Computed values

- Zn<sub>2</sub>Cu<sub>4</sub>MnMg [P4/mmm, #123]: LDA mean density of states in a window of roughly ±0.4 eV centred on E<sub>F</sub> 0.378 states/eV per atom, maximum atom-resolved spin moment 3.506 μ_B
- Nb3SnO6 [P6322]: LDA mean density of states in a window of roughly ±0.4 eV centred on E<sub>F</sub> 0.421 states/eV per atom
- La8P3NS3 [R-3m]: optB88-vdW mean density of states in a window of roughly ±0.4 eV centred on E<sub>F</sub> 0.611 states/eV per atom
- Ta3O8 [Pmma], +1.5% uniaxial strain along [010]: PBEsol mean density of states in a window of roughly ±0.4 eV centred on E<sub>F</sub> 0.439 states/eV per atom, strain energy per atom 5.596 meV per atom, uniaxial stress (tension positive) 8.712 GPa
- U3O8 [Cmmm], +2.25% biaxial strain in the (010) plane: r2SCAN (remark: doubtful) mean density of states in a window of roughly ±0.4 eV centred on E<sub>F</sub> 0.560 states/eV per atom, spin polarization ratio near the Fermi energy 99.10 %
- YLaBa<sub>8</sub>O<sub>10</sub> [P4, #75]: r2SCAN mean density of states in a window of roughly ±0.4 eV centred on E<sub>F</sub> 0.215 states/eV per atom
- TiRuSi [Pnma], -3% biaxial strain in the (001) plane: r2SCAN mean density of states in a window of roughly ±0.4 eV centred on E<sub>F</sub> 0.447 states/eV per atom, strain energy per atom 14.38 meV per atom, average in-plane normal stress (+ tensile, − compressive) -6.177 GPa
- WCrNb [P-4m2, #115]: PBEsol mean density of states in a window of roughly ±0.4 eV centred on E<sub>F</sub> 1.030 states/eV per atom
- Au3Ag4Cu2Sb3 [P3m1]: HSE06 (remark: doubtful) mean density of states in a window of roughly ±0.4 eV centred on E<sub>F</sub> 0.276 states/eV per atom
- AlCu<sub>5</sub>Ni<sub>6</sub> [Immm, #71], ε_[010] = -1%, uniaxial: r2SCAN mean density of states in a window of roughly ±0.4 eV centred on E<sub>F</sub> 1.010 states/eV per atom, strain energy per atom 0.248 meV per atom, uniaxial stress (tension positive) -0.611 GPa
- Sn<sub>3</sub>Si<sub>4</sub>Ge<sub>7</sub> [R3m, #160], R3m configuration, 29% heteroatomic pairs: r2SCAN mean density of states in a window of roughly ±0.4 eV centred on E<sub>F</sub> 0.052 states/eV per atom
- Rh<sub>5</sub>Ru<sub>5</sub>Cr<sub>2</sub> [P4mm, #99], P4mm configuration, 62% heteroatomic pairs: rVV10 mean density of states in a window of roughly ±0.4 eV centred on E<sub>F</sub> 1.159 states/eV per atom